First-principles data

* Mg diffusion along the Cu(111)/Si-terminated 3C-SiC(111) coincidence interface, matched at 13:9 surface cells, rotated by 13.9°, SiC strained by -1.4% and -1.4%: r²SCAN (remark: this method missed its lab check; an idealized interface) migration energy of the substitutional magnesium–copper vacancy complex along [1̄01] 0.94 eV, migration energy of the substitutional magnesium–copper vacancy complex along [12̄1] 0.94 eV